Computed values

* Zr₃PbO₈ in C222, no. 21: DFT-PBEsol VRH shear modulus G 29.93 GPa, isotropic Young's modulus in the Voigt–Reuss–Hill (VRH) scheme 84.61 GPa, max. Γ phonon freq. (computed cell) 744.9 1/cm, excess enthalpy over a mechanical mixture of I41/amd PbO₂ and I41/amd ZrO₂ 18.16 meV atom⁻¹, Poisson's ratio ν_H in the Hill approximation 0.414, polycrystalline longitudinal sound velocity 5.954 km s⁻¹
* BaRaSe₂ in P4/mmm, no. 123, (1,1) superlattice: DFT-PBEsol VRH shear modulus G 21.36 GPa, isotropic Young's modulus in the Voigt–Reuss–Hill (VRH) scheme 54.13 GPa, Poisson's ratio ν_H in the Hill approximation 0.267, polycrystalline longitudinal sound velocity 3.382 km s⁻¹, polycrystalline shear wave velocity 1.906 km s⁻¹, elastic-constant Debye temperature T_D 189.8 K
* MoRu₅Si₄ in P4/mmm, no. 123: PET-MAD-S 1.6 (machine-learned potential) VRH shear modulus G 120.6 GPa, isotropic Young's modulus in the Voigt–Reuss–Hill (VRH) scheme 309.0 GPa, C11 428.8 GPa, C12 129.7 GPa, C13 146.6 GPa, C33 412.6 GPa
* ordered Cs₀.₅RbNa₁.₅As in R-3m, no. 166: SevenNet-l3i5 (machine-learned potential) VRH shear modulus G 5.18 GPa, isotropic Young's modulus in the Voigt–Reuss–Hill (VRH) scheme 13.71 GPa, C11 18.45 GPa, C12 8.67 GPa, C13 8.68 GPa, C33 30.76 GPa
* Nb₅W₃ in R32, no. 155: MACE-MPA-0 (machine-learned potential) VRH shear modulus G 41.99 GPa, isotropic Young's modulus in the Voigt–Reuss–Hill (VRH) scheme 117.9 GPa, max. Γ phonon freq. (computed cell) 197.9 1/cm, ΔH_mix from the Pm-3n end members W and Nb 39.64 meV atom⁻¹, Poisson's ratio ν_H in the Hill approximation 0.404, polycrystalline longitudinal sound velocity 4.667 km s⁻¹
* post-perovskite CaPtO₃: DFT-r2SCAN VRH shear modulus G 80.14 GPa, isotropic Young's modulus in the Voigt–Reuss–Hill (VRH) scheme 207.8 GPa, Poisson's ratio ν_H in the Hill approximation 0.296, polycrystalline longitudinal sound velocity 5.823 km s⁻¹, polycrystalline shear wave velocity 3.132 km s⁻¹, elastic-constant Debye temperature T_D 461.1 K
* BeCd₃TeSe₃ in R3m, no. 160: DFT-PBEsol VRH shear modulus G 19.72 GPa, isotropic Young's modulus in the Voigt–Reuss–Hill (VRH) scheme 52.72 GPa, max. Γ phonon freq. (computed cell) 423.5 1/cm, excess enthalpy over a mechanical mixture of P-43m BeCd₃Se₄ and P-43m BeCd₃Te₄ 12.68 meV atom⁻¹, Poisson's ratio ν_H in the Hill approximation 0.337, polycrystalline longitudinal sound velocity 3.775 km s⁻¹
* ordered PbZr₀.₅Ti₀.₅O₃ in Pm, no. 6: DFT-PBEsol VRH shear modulus G 26.10 GPa, isotropic Young's modulus in the Voigt–Reuss–Hill (VRH) scheme 63.85 GPa, max. Γ phonon freq. (computed cell) 776.6 1/cm, Poisson's ratio ν_H in the Hill approximation 0.223, polycrystalline longitudinal sound velocity 3.315 km s⁻¹, polycrystalline shear wave velocity 1.978 km s⁻¹ [expt.: PbZr0.5Ti0.5O3 (alloy): shear modulus 30 GPa (ceramic, sample possibly porous)]
* Ta₂NbSi₂C₅ in P3m1, no. 156: PET-MAD-S 1.6 (machine-learned potential) VRH shear modulus G 106.3 GPa, isotropic Young's modulus in the Voigt–Reuss–Hill (VRH) scheme 272.8 GPa, C11 361.1 GPa, C12 112.1 GPa, C13 132.2 GPa, C33 418.8 GPa
* Al₃As₂Sb in P3m1, no. 156: PET-MAD-S 1.6 (machine-learned potential) VRH shear modulus G 34.81 GPa, isotropic Young's modulus in the Voigt–Reuss–Hill (VRH) scheme 88.03 GPa, C11 110.7 GPa, C12 42.09 GPa, C13 30.07 GPa, C33 135.3 GPa
* Ru2Ge in Immm: PET-MAD-S 1.6 (machine-learned potential) VRH shear modulus G 77.21 GPa, isotropic Young's modulus in the Voigt–Reuss–Hill (VRH) scheme 207.8 GPa, max. Γ phonon freq. (computed cell) 285.3 1/cm, Poisson's ratio ν_H in the Hill approximation 0.346, polycrystalline longitudinal sound velocity 5.556 km s⁻¹, polycrystalline shear wave velocity 2.696 km s⁻¹
* AgInTe2 in R3m: PET-OMat-S (machine-learned potential) VRH shear modulus G 9.42 GPa, isotropic Young's modulus in the Voigt–Reuss–Hill (VRH) scheme 25.83 GPa, C11 52.46 GPa, C12 32.87 GPa, C13 20.45 GPa, C33 49.28 GPa